First-principles data

formula, space group, theory, lowest Γ-point phonon frequency excluding acoustic modes (imaginary reported as negative) [cm-1]
tungsten nitride (W4N3), I4/mmm, PET-OMat-S (machine-learned potential), -231.2